r²SCAN+rVV10 predicts that the neutral V_{Zn} defect in GaZnAsS (space group R3m) (Zn-rich limit) has an energy of formation of 2.79 eV.
r²SCAN+rVV10 predicts that the neutral Vac_{Se} defect in V2ZrSe4 (space group Cm) (Se-rich limit) has an energy of formation of 4.13 eV.
r²SCAN+rVV10 gives a neutral O vacancy in AgReO4 (space group I41/a) (O-rich) an energy of formation of 4.00 eV.
r²SCAN+rVV10 predicts that the neutral V_{Te} defect in Cu3Y7Te12 (space group P1) (Te-rich limit) has an energy of formation of 3.22 eV.
r2SCAN gives the neutral V_{Mg} defect in Ga2Mg3S6 (space group R-3m) (Mg-rich limit) an energy of formation of 5.68 eV.
r2SCAN predicts that the neutral V_{Cu} defect in Cu4K2S3 (space group C2/m) (Cu-rich limit) has an energy of formation of -0.58 eV.
r2SCAN gives the neutral V_{N} defect in Zr4Sc5N10 (space group C2/m) (N-rich limit) an energy of formation of 2.90 eV.
r²SCAN+rVV10 predicts that the neutral V_{Se} defect in AgLuSe2 (space group P212121) (Se-rich limit) has an energy of formation of 2.87 eV.
r2SCAN predicts that the neutral V_{Bi} defect in MgBi2O5 (space group Pbca) (Bi-rich limit) has an energy of formation of 6.51 eV.
r2SCAN gives the neutral V_{Fe} defect in Fe8MnTa3 (space group P3m1) (Fe-rich limit) an energy of formation of 1.93 eV.
r²SCAN+rVV10 gives a neutral In vacancy in HgIn4Te3 (space group P-43m) (In-rich) an energy of formation of 0.62 eV.
r2SCAN gives the neutral V_{Mg} defect in MgB9N (space group R-3m) (Mg-rich limit) an energy of formation of 2.99 eV.
r2SCAN predicts that the neutral V_{Mn} defect in Mn2TbGe2 (space group I4/mmm) (Mn-rich limit) has an energy of formation of 1.14 eV.
r²SCAN+rVV10 gives the neutral V_{In} defect in In2AgAsSe2 (space group I-4m2) (In-rich limit) an energy of formation of 2.99 eV.
r2SCAN gives the neutral V_{Hf} defect in ferroelectric orthorhombic HfO2 (Hf-rich limit) an energy of formation of 15.85 eV.
r2SCAN gives the neutral V_{O} defect in IrO3 (space group R-3c) (O-rich limit) an energy of formation of 1.93 eV.
r2SCAN predicts that the neutral V_{Mg} defect in Be2MgN2 (space group P-3m1) (Mg-rich limit) has an energy of formation of 5.00 eV.
r2SCAN predicts that the neutral V_{N} defect in AlZr3N (space group Cmcm) (N-rich limit) has an energy of formation of 4.86 eV.
r2SCAN gives the neutral V_{O} defect in ZrLa2O5 (space group C2/c) (O-rich limit) an energy of formation of 6.34 eV.
r2SCAN predicts that the neutral Vac_{V} defect in VRbN2 (space group I-42d) (V-rich limit) has an energy of formation of 8.09 eV.
r2SCAN gives the neutral V_{O} defect in PtPr2O4 (space group Cmce) (O-rich limit) an energy of formation of 3.49 eV.
r2SCAN predicts that the neutral V_{Ni} defect in CdNi (space group Fd-3m) (Ni-rich limit) has an energy of formation of 0.80 eV.
r²SCAN+rVV10 gives the neutral V_{Cd} defect in Cd3Se2S (space group Cc) (Cd-rich limit) an energy of formation of 3.74 eV.
r2SCAN predicts that the neutral Vac_{O} defect in VPbKO4 (space group Pnma) (O-rich limit) has an energy of formation of 4.83 eV.